First-principles data

Ba<sub>2</sub>ZrTiS<sub>6</sub> (space group R-3m, No. 166), mobile holes (h⁺) by r²SCAN + spin-orbit coupling (remark: The undoped crystal's own electrons and holes change the coefficient by 10 μV/K or more up to 10¹⁸ per cm³ at 300 K, up to 10¹⁹ at 600 K and up to 10²⁰ at 900 K, and the second set's often at heavier doping and lower temperature too. Those values, of which some even have their sign reversed, hang on the gap, and on giving electrons and holes the same relaxation time. r2SCAN usually makes a gap too narrow. HSE06 gives these bands a gap of 0.64 eV) => maximum S²σ/τ at 300 K for abs(S) ≥ 100 μV/K 4.7 ×10¹⁰ W/(m K² s)
BaMgBiF (space group P4/nmm, No. 129) by r²SCAN+rVV10 => √⟨u_c²⟩ of Ba at 298 K 0.119 Å, u<sub>rms</sub> of Ba perpendicular to c at 298 K 0.101 Å, √⟨u_c²⟩ of Mg at 298 K 0.126 Å, u<sub>rms</sub> of Mg perpendicular to c at 298 K 0.105 Å, √⟨u_c²⟩ of Bi at 298 K 0.108 Å, u<sub>rms</sub> of Bi perpendicular to c at 298 K 0.099 Å
Al<sub>5</sub>P<sub>3</sub>S<sub>3</sub> (space group Pmm2, No. 25) by r²SCAN => static dielectric constant 8
Sr2ZnSbP (space group P21/m) by HSE06 + spin-orbit coupling => undoped Seebeck coefficient α at 600 K (scattering rate ∝ DOS) 787 μV K⁻¹, undoped Seebeck coefficient α at 900 K (scattering rate ∝ DOS) 529 μV K⁻¹
CaCuMnTe<sub>3</sub> (space group P2<sub>1</sub>/m, No. 11), at T = 300 K by r²SCAN+rVV10 (remark: metallic, and in good metals electrons carry most of the heat; the lattice part leaves out scattering by electrons, so may be too high) => lattice thermal conductivity along the a axis 0.70 W/mK, lattice thermal conductivity κ<sub>l</sub> in the b direction 1.6 W/mK, lattice thermal conductivity along the c axis 0.76 W/mK
BaSr<sub>5</sub>Te<sub>6</sub> (space group C2/m, No. 12) by r²SCAN+rVV10 and r²SCAN => Raman shift of the strongest line 71 1/cm, percent area of the most intense Raman band 21, Raman efficiency of the strongest peak 5.0 ×10⁻⁹ per cm per sr, total Raman efficiency S<sub>tot</sub> 24 ×10⁻⁹ per cm per sr, average high-frequency dielectric constant ε<sub>∞</sub> 5.38
AgTaO(SeO<sub>3</sub>)<sub>2</sub> (space group Cmcm, No. 63), mobile holes (h⁺) by HSE06 + spin-orbit coupling (remark: The holes are so heavy that they may hop rather than move in bands, which the calculation assumes) => Seebeck coefficient at 300 K and a carrier concentration of 1e+18 cm⁻³ 769 μV K⁻¹, Seebeck coefficient at 300 K and a carrier concentration of 1e+19 cm⁻³ 571 μV K⁻¹, Seebeck coefficient at 300 K and a carrier concentration of 1e+20 cm⁻³ 373 μV K⁻¹, Seebeck coefficient at 300 K and a carrier concentration of 1e+21 cm⁻³ 176 μV K⁻¹
Ti<sub>5</sub>Ge<sub>3</sub> (space group P6<sub>3</sub>/mcm, No. 193), at T = 300 K by r²SCAN (remark: metallic, and in good metals electrons carry most of the heat; the lattice part leaves out scattering by electrons, so may be too high) => electronic thermal conductivity from the Wiedemann–Franz law at 300 K 13 W/mK, lattice heat conductivity 15 W/mK, lattice contribution to thermal conductivity in the isotopically pure limit 17 W/mK, lattice thermal conductivity at a grain size of 100 nm 9.2 W/mK, phononic thermal diffusivity 6.3 mm²/s, constant-volume heat capacity 2.35 MJ/(m³ K), heat-capacity-weighted anharmonic linewidth-to-frequency ratio in percent 0.31
KCN (space group Pmmn, No. 59), CB electrons by HSE06 + spin-orbit coupling => Seebeck coefficient at 300 K and a carrier concentration of 1e+18 cm⁻³ -545 μV K⁻¹, Seebeck coefficient at 300 K and a carrier concentration of 1e+19 cm⁻³ -349 μV K⁻¹, Seebeck coefficient at 300 K and a carrier concentration of 1e+20 cm⁻³ -167 μV K⁻¹, Seebeck coefficient at 300 K and a carrier concentration of 1e+21 cm⁻³ -74 μV K⁻¹
In<sub>2</sub>TeSe<sub>2</sub> (space group I4<sub>1</sub>md, No. 109), CB electrons by HSE06 + spin-orbit coupling => Seebeck coefficient at 600 K and a carrier concentration of 1e+18 cm⁻³ -380 μV K⁻¹, Seebeck coefficient at 600 K and a carrier concentration of 1e+19 cm⁻³ -193 μV K⁻¹, Seebeck coefficient at 600 K and a carrier concentration of 1e+20 cm⁻³ -70 μV K⁻¹
In<sub>5</sub>As<sub>3</sub>S<sub>3</sub> (space group Pmm2, No. 25) by r²SCAN+rVV10 => formation energy per atom -0.5 eV per atom
TlTbS2 (space group R-3m), at 300 K by r²SCAN+rVV10 => frequency ω at which the normalized cumulative κ<sub>L</sub> of 100 nm grains reaches 50% 83 1/cm, frequency ω at which the normalized cumulative κ<sub>L</sub> of 100 nm grains reaches 90% 188 1/cm